According to rMGGAC, AgZr$_{2}$S$_{4}$ [I4$_{1}$/amd, no. 141] has a N(E) within ~0.4 eV of E$_{F}$ of 0.398 states/eV per atom. At the HSE12 level, the Mn$_\text{Mo}$ defect in beta-molybdenum digermanide (1 out of 9) shows a N(E) within ~0.4 eV of E$_{F}$ of 0.135 states/eV per atom, a spin polarization near the Fermi level of -37.92 %, a total spin moment per cell of 3.08 μ_B and a maximum atom-resolved spin moment of 3.948 μ_B.